formula  space group  theory  remark  net magnetization [Bohr magnetons per atom]  expt.
In₆PtGe₂O₉  Fm3̄m  DFT (PBE)  -  0.00  -
PdRhMn  P4/nmm  r2SCAN meta-GGA  -  0.00  -
MnLaOTe  P2₁/m  r²SCAN+rVV10  the magnetic order is undecided  0.00  -
PdWP₈  P3̄1c  r2SCAN meta-GGA  -  0.00  -
FeBa₂P₂  Ibam  r2SCAN meta-GGA  the magnetic order is undecided  0.00  -
Zr₃MgI₆  R3̄  r²SCAN+D3  -  0.00  -
Ta₅USi₃  C222  DFT (PBE)  -  0.00  -
Co₂V₃Si  Fd3̄m  r2SCAN meta-GGA  the magnetic order is undecided  0.67  -
Ni₄CaB  P6/mmm  r2SCAN meta-GGA  -  0.00  -
PdCaCl₄  P4̄2₁m  r²SCAN+rVV10  -  0.00  -
hcp FeH  -  r2SCAN meta-GGA  -  1.28  FeH (ε' (double hcp), P63/mmc): saturation moment per atom 1.1 μB (0 K, approximate, x about 1)
CdAgNaSe₂  P3m1  r2SCAN meta-GGA  -  0.00  -
Rh₂FeLi  Fm3̄m  DFT (PBE)  -  0.00  -
ScMnBe  Imma  r2SCAN meta-GGA  -  0.00  -
NiVAs  Pnma  DFT (PBE)  -  0.00  -
CdSeO₃  P2₁3  r2SCAN meta-GGA  -  0.00  -
ordered SrHf₀.₅Zr₀.₅O₃  I4/m  HSE06 hybrid DFT  -  0.00  -
Pd₃S₄Br₂  C2/m  optB86b-vdW  -  0.00  -
Ru₃Pa₃Th₄  P6₃mc  DFT-LDA  -  0.00  -
BeCuS₂  I4̄2d  r²SCAN+rVV10  the magnetic order is undecided  0.10  -
BeLaB  P6₃/mmc  r2SCAN meta-GGA  -  0.00  -
Na2FeO3  C2  r2SCAN meta-GGA  the magnetic order is undecided  0.00  -
LuCs₃Cl₆  Fm3̄m  r²SCAN0  -  0.00  -
PtBa₂  Pnnm  DFT (PBE)  -  0.00  -
SnHgNa₂Se₄  I4̄  HSE06 hybrid DFT  -  0.00  -
MoKOF₂  P4/mmm  r2SCAN meta-GGA  -  0.00  -
Ca₃SbBr₆  P3̄m1  r²SCAN+rVV10  -  0.00  -
CoPt2Se4  C2/m  r2SCAN meta-GGA  -  0.00  -
Y2Co15Ni2  C2/m  r2SCAN meta-GGA  -  1.39  -
AgKTe₂  P4/mbm  HSEsol  -  0.00  -
ordered Fe₃Ge₀.₅Si₀.₅  P4/mmm  r2SCAN meta-GGA  -  1.27  -
NiNbB  Pnma  DFT (PBE)  -  0.00  -